Computed values

* cleavage by aqueous H3PO4 of the P–O bond in the PSG cluster model PO(OH)2-OPO(OH)2, extra explicit waters: 3, etchant: 1 M, mechanism: associative, path: alternative to the lowest found: ωB97M-V/SMD//B3LYP-D4 (remark: this method missed its lab check) Gibbs free energy barrier at 25 °C (largest rise from the reactants or any preceding minimum) 102.8 kJ mol⁻¹
* reaction Ru(EtCp)2* → Ru(EtCp)* + (EtCp)* on Al-terminated RuAl(100) precovered with 1.2 (EtCp) per nm², cell cross-section 1.61 nm^2: harmonic transition-state theory on r2SCAN+rVV10//rev-vdW-DF2 (remark: the same calculation in rev-vdW-DF2 missed its lab check on clean surfaces' barriers; the barrier may be too high, as the path starts above the reactants' lowest state; the layer rearranges into a higher form than its reference, and a lower one may exist; the search may have missed a lower arrangement of the layer; the saddle is mainly another motion than the bond's breaking; may be too fast, as any rise to the separated fragments isn't counted) log10 of the forward rate constant in s⁻¹ at 200 °C -18.9, log10 of the forward rate constant in s⁻¹ at 300 °C -13.4, log10 of the forward rate constant in s⁻¹ at 400 °C -9.5, log10 of the reactive sticking coefficient at 300 °C, neglecting site blocking by the layer -25.3
* amorphous In-Ga-O with In:Ga = 3:1, In atom (bonded to 5 O; 3.84 Å from the defect) at an O vacancy (charge +2; the missing O was bonded to 2 In and 2 Ga; nearest metals Ga at 2.0 Å, Ga at 2.1 Å, In at 2.6 Å, In at 2.7 Å and In at 3.6 Å): HSE06 on r2SCAN geometries (remark: such values missed their lab check, which had only other elements; a learned potential made the glass) C_Q (e²qQ/h) of ¹¹⁵In 212 MHz
* aqueous [Ru(NO3)2(H2O)4], octahedral, singlet, ligand bound by 2 O; ligand, in any protonation state: nitrate: B3LYP-D4/C-PCM with no outer waters O–H distance for the bond involving the most positive hydrogen atom 0.972 Å, E_ZPE 352.5 kJ mol⁻¹, coordination number of Ru 6
* the aqueous cleavage of the Si-N bond of SiF3-N(CH3)SiH3 (a cluster model of SiCN) by HF2⁻, 3 further explicit waters, etchant at 1 mol/L, associative path: LC-ωPBE-D3(BJ)/SMD//B3LYP-D4 (remark: this method missed its lab check; the change with temperature is unreliable; ωB97M-V's Si-N barriers are far below those from measured etch rates) log₁₀(k_TST/s⁻¹) per bond (80 °C, [etchant] = 1 M) 5.9
* β-trisilicon tetranitride, Gd dopant on a Si site (Gd_Si): r²SCAN gadolinium Bader net charge at a total defect charge of -3 1.94 e
* unmodified rhenium (0001), ordered monolayer of the phosphonic acid C10H6F17O3P (R-PO(OH)2 → RPO3H* + ½ H2, R = 1H,1H,2H,2H-perfluorodecyl), packing density 3.05 molecules/nm², 1 per supercell: rev-vdW-DF2 gauche defect count of the molecular tails 0 per cell, mean number of adsorbate–substrate bonds 3 per molecule, average adsorbate–substrate bond length d(O–Re) 2.33 Å
* the reaction Mo(PF3)6(g) + Si2Cl6(g) + 3 H2(g) → MoSi2(s) + 6 PF3(g) + 6 HCl(g): RPBE//rev-vdW-DF2 (remark: this method missed its lab check, putting depositions too far uphill) Gibbs reaction energy at 200 °C, all gases at 1 bar each -1.40 eV, Gibbs reaction energy at 300 °C, all gases at 1 bar each -2.53 eV, Gibbs reaction energy at 400 °C, all gases at 1 bar each -3.63 eV
* bare tetragonal SrTiO3(001), SrO-ended, ordered monolayer of the thiol C18H38S (R-SH → RS* + H*, R = octadecyl, H* on a surface anion), packing density 3.3 molecules/nm², 1 per supercell: rev-vdW-DF2 gauche defect count of the molecular tails 0 per cell, mean number of adsorbate–substrate bonds 2 per molecule, average adsorbate–substrate bond length d(S–Sr) 3.00 Å
* gas-phase protolysis SiH3N(CH3)2 + (CH3)3CNH2 → SiH2(N(CH3)2)(NHC(CH3)3) + H2: r2SCAN-D4//ωB97X-D3(BJ) 298 K reaction enthalpy -62.1 kJ mol⁻¹
* anatase TiO2 [I41/amd], Cu on Ti's site, net spin 5 μB at charge +2 and 4 μB at charge +1: r²SCAN (remark: the same atoms are lower as another defect; from an extrapolated curve; such barriers missed their lab check, and real ones can be far lower) Eb,n (classical, CC diagram, q = +2 before capture) 1.01 eV, non-radiative electron-capture barrier by Marcus theory, starting from charge state +2 0.99 eV
* P at the C site with added H near the interface between SiO2 and 4H-SiC(11-20), 2.1 Å from interface 1, 4H-SiC side: HSE (remark: one site in one model; a metastable level; this method missed its lab check) (-1/-2) charge transition level above the VBM of 4H-SiC 2.83 eV
* Al(acac) adsorbed on Rh(100), acac: acetylacetonate: rev-vdW-DF2 Bader charge on the adsorbate (net) 0.81 e, adsorbate-induced work function change, one adsorbate per 1.16 nm² -0.48 eV, wavenumber of the stiffest harmonic adsorbate mode 3044 1/cm
* hydroxyl-terminated beta-Ga2O3 (010) surface carrying 5.8 OH/nm² at terminal sites and 5.8 OH/nm² at bridging sites, Ti atom (in C9H21O3Ti; bonded to 3 O, and to 3 O of the surface) of the adsorbed product of the step O-H* + Ti(OiPr)4 → O-Ti(OiPr)3* + iPrOH, surface concentration Γ = 0.73 nm⁻²: PBEsol ΔSCF on r2SCAN+rVV10 geometries (remark: its lab check passed, but had no case like this; its calibration, in a metal, may not carry over; the product may have lower forms; less sure for a transition metal in a compound) Ti 2p3/2 core-level binding energy (CLBE, from the surface's pre-adsorption vacuum level, aligned to one measured peak) 462.50 eV
* amorphous HfF4, ligand transfer F* + HI → I* + HF, which hands I to a top Hf atom (originally bonded to 6 F), 1.39 nm² cell: RPBE//r2SCAN+rVV10 (remark: r2SCAN+rVV10 missed its lab check on barriers; one site of one small amorphous model) intrinsic activation energy (relative to the adsorbed reactant) 0.70 eV, energy of the transition state relative to the isolated reactants 0.92 eV, activation energy of the reverse reaction, measured from the adsorbed products 0.10 eV, Ea,overall (largest rise from any state to a later one, incl. desorption) 0.92 eV
* hafnium zirconate (HfZrO4) [#7], Sr-W pair (Sr_Hf–W_Hf), polar orthorhombic phase, Hf and Zr in alternate (001) planes, charge +1, spin 1/2, about C1 symmetry, nucleus: Zr with 7 O at 2.02 to 2.33 Å, 2.1 Å from the atom with the most spin: HSE (remark: this charge is never the stable one; the isotropic part is numerically unsure by about 3 MHz; the isotropic part lacks core polarization) ⁹¹Zr principal hyperfine coupling constant of smallest magnitude 13.6 MHz, zirconium-91 principal hyperfine coupling (intermediate in magnitude) 14.9 MHz, largest-magnitude principal value of the ⁹¹Zr hyperfine tensor 16.9 MHz
* unsupported (-111) nanosheet comprising 6 cationic layers of m-Hf0.5Zr0.5O2 (P21/c), Hf and Zr in alternate planes, bare, 1 Ca on Hf sites and 1 O vacancy per 44 Å² cell, dopants in the second cation layer: r2SCAN+rVV10 (remark: not checked against measurements; includes a move of the O vacancy to the surface) incorporation energy per Ca dopant from rocksalt CaO, with monoclinic HfO2 as by-product 0.582 eV per Ca, change in vacuum-level discontinuity on dopant incorporation (surface near the dopants minus remote surface) -0.72 eV
* cubic indium monophosphide (InP) [#216], As_P at the P core of the 30° Shockley partial dislocation, Burgers vector 1/6⟨112⟩, line along ⟨110⟩, glide plane (111), core structure: glide set, with its core atoms paired along the line, one defect per 16.7 Å of line: HSE06 on r2SCAN geometries (remark: the same calculation in r2SCAN missed its lab check in Si) binding energy to the dislocation (positive = attractive) at a Fermi level 0.55 eV above the VBM 0.09 eV, binding energy to the dislocation (positive = attractive) at a Fermi level 1.29 eV above the VBM 0.10 eV
* amorphous In-Ga-Zn oxide (In:Ga:Zn = 1:4:1), Zn atom (neighbours O at 1.88, 1.93, 2.07 and 2.08 Å; nearest metal Ga at 2.85 Å; 2.22 Å from the defect) at an O vacancy (charge +2; the missing O was bonded to 1 In, 2 Ga and 1 Zn; nearest metals Ga at 1.9 Å, Zn at 2.2 Å, In at 2.3 Å, Ga at 2.4 Å and Ga at 3.5 Å): r²SCAN (remark: such values missed their lab check; a learned potential made the glass; includes a lasting rearrangement of the glass) C_Q(⁶⁷Zn) 37.1 MHz, ηQ 0.49
* gaseous NiH(iPr-amd)⁺, quartet, cation of: (N,N'-diisopropylacetamidinato)hydridonickel: ωB97X-D3(BJ) (remark: a ground state's spin is unsure) vibrational zero-point energy 6.828 eV
* SiO2 on relaxed Si0.25Ge0.75(001), Ge atom (bonded to 1 Si at 2.40 Å and 2 Ge at 2.52 to 2.54 Å; 0.0 Å from the defect's centre; 0.3 Å into the Si0.25Ge0.75 from the interface) at a Ge dangling bond (backed by two Ge and one Si) (charge -1; 0.3 Å into the Si0.25Ge0.75 from the interface) in a stack: PBEsol ΔSCF on HSE06 geometries (remark: atoms' shifts narrowly missed their lab check; one small model of the interface; the alloy is an ordered stand-in) Ge 2p binding energy shift referenced to the average in the interior of defect-free Si0.25Ge0.75 -1.04 eV, Ge 2p initial-state shift with respect to the average binding energy in the interior of the Si0.25Ge0.75 without the defect -1.20 eV, ΔEB(Ge 2p), final-state component, referred to the average line inside the Si0.25Ge0.75 in the defect-free structure 0.16 eV
* copper (Cu) [#225], ordered W-for-Cu substitution (1 per 16 Cu sites), neutral Im-3m Cu15W cell, [110] uniaxial tensile loading, all other stresses relaxed to zero: r²SCAN elastic strain energy per atom under a tensile strain of 8.1% 19.6 meV per atom, elastic strain energy per atom under a tensile strain of 8.8% 21.4 meV per atom, elastic strain energy per atom under a tensile strain of 10% 24.7 meV per atom
* amorphous In-Ga-Zn oxide (In:Ga:Zn = 4:1:1), O atom (neighbours Zn at 1.95 Å (which has 4 O), Zn at 1.99 Å (4 O), In at 2.07 Å (5 O), In at 2.20 Å (6 O)), defect-free, quenched sample 6, 1 eV broadening, energy scale calibrated to ZnO's measured peak: LAK with a full core hole on r2SCAN geometries (remark: such values missed their lab check; a learned potential made the glass) E_onset (O K-edge, σ = 0.25 Mb) 532.16 eV, normalized first moment of the O K-edge XAS spectrum over 528–548 eV 538.42 eV, O K-edge NEXAFS peak position (1st of 2) 535.1 eV, E_peak (O K-edge XAS, 2nd of 2 peaks) 539.6 eV
* Σ9 (221) twin boundary in B20 CoSi: PBEsol + Landauer transport (remark: the same calculation in r2SCAN missed its lab check on pure metals' clean boundaries; sensitive to the cell, as the crystal has few channels; its magnetic state is unsure) specific resistance of the spin-up channel 52.3 fΩ m², RA_↓ 52.3 fΩ m²
* the aqueous cleavage of the In-As bond of In(OH)2(H2O)-AsH2 (a cluster model of InAs) by HF, 2 further explicit waters, etchant at 1 mol/L, a path on which the metal first binds the new group: PBE0-D3(BJ)/SMD//B3LYP-D4 (remark: this method missed its lab check; the metal has fewer neighbors than in many solids, so may react far more easily than its film; the metal may hold too few waters; ωB97M-V's barriers on metals are below measured ones) Gibbs free energy barrier at 25 °C (largest rise from the reactants or any preceding minimum) 93.9 kJ mol⁻¹, log₁₀(k_TST/s⁻¹) per bond (25 °C, [etchant] = 1 M) -3.7
* amorphous In-Ga-Zn-O (In:Ga:Zn = 5:1:3), Zn atom (bonded to 4 O; 2.56 Å from the defect) at interstitial H (charge -1; as a hydroxyl; nearest metals Zn at 2.6 Å, Zn at 2.6 Å, In at 2.6 Å, In at 2.6 Å and Ga at 2.7 Å): r²SCAN (remark: such values missed their lab check; a learned potential made the glass; metals trap two of the electrons, and in HSE06 such forms are almost never as stable as charge +1; includes a lasting rearrangement of the glass) C_Q(⁶⁷Zn) -19.1 MHz, ηQ 0.89
* Al vacancy in the interfacial region of pseudomorphic Al0.5Ga0.5N on GaN(0001), 3.5 Å inside Al0.5Ga0.5N, measured from interface 2 with the N-polar (000-1) face of GaN, bonded to 4 N: HSE (remark: one site in one model) net spin moment, q = 0 3 μ_B, shortest N···N separation across the vacancy, charge state 0 3.42 Å, max. Hirshfeld spin per atom (N, q = 0) 0.63 μ_B
* Ge,Ti-codoped polar orthorhombic ZrO2 (Pca2₁) with 6.25% Ge and 6.25% Ti on the cation sites, zero stress, single Zr28Ge2Ti2O64 SQS, single domain, axis 1 ∥ long axis, axis 3 ∥ P (fluorite reference): GGA-PBEsol (remark: not checked against measurements) stress-form piezoelectric constant (e33) -2.76 C/m2, stress-form piezoelectric constant (e31) -4.22 C/m2, stress-form piezoelectric constant (e32) -3.32 C/m2, stress-form piezoelectric constant (e15) -0.45 C/m2, stress-form piezoelectric constant (e24) 0.97 C/m2
* hydrogenated amorphous silicon carbide (SiC:H) with 42% H (modelled as Si40C44H60), reaction Si-Si + HBr → Si-Br + H-Si of one molecule with one Si-Si bond, at one 2.31 Å bond picked as typical, with the attacked Si bonded to 1 H, 2 C and 1 Si, and the leaving Si to 2 C and 2 Si at angles of 103°, 113° and 114° to the bond, in the product: r2SCAN+rVV10 (remark: the glass is a bond-switching model) distance d between the Si at the site of attack and the leaving Si 3.51 Å, distance between the attacked Si and the Br of the molecule 2.20 Å, internuclear distance r from the transferred H to the Br of the attacking molecule 3.07 Å, distance of the transferred hydrogen atom from the leaving silicon atom 1.46 Å
* the reactant complex of the gas-phase protolysis Ta(OH)F4 + H2O → Ta(OH)2F3 + HF, singlet: ωB97X-D3(BJ) length of the Ta–F bond that is cleaved in the reaction 1.90 Å, Mayer bond order of the reaction's scissile Ta–F bond 0.97, length of the H–O bond that is cleaved in the reaction 0.97 Å, Mayer bond order of the reaction's scissile H–O bond 0.96, Ta-O internuclear distance for the bond formed in going from reactants to products 2.29 Å, tantalum-oxygen bond order from Mayer analysis for the bond that the reaction forms 0.35
* amorphous SiO2 on amorphous InGaZnO4 (model 2), O atom (bonded to 1 H at 0.96 Å, 1 Si at 1.68 Å and 1 In at 2.39 Å; bonded to the added H; 2.0 Å into the amorphous SiO2 from the interface) at interstitial H (charge +1; 2.8 Å into the amorphous SiO2 from the interface) in a stack: r2SCAN ΔSCF on HSE06 geometries (remark: atoms' shifts narrowly missed their lab check; one small model of the interface; includes this model's interface dipole) O 1s chemical shift from the average binding energy in the bulk-like region of the amorphous InGaZnO4 in the absence of the defect 3.68 eV
* H interstitial near the HfO2/GaN(0001) interface, a-HfO2 on Ga-face GaN(0001), interface 1, 1.3 Å into the a-HfO2, 1 O neighbours for q = +1, 2 Hf for q = -1: HSE (remark: one site in one model) net spin moment, q = +1 0.00 μ_B, distance from the H atom to its nearest bonded neighbor, O, in the +1 charge state 1.017 Å, q_IAO(H), charge state +1 0.38 e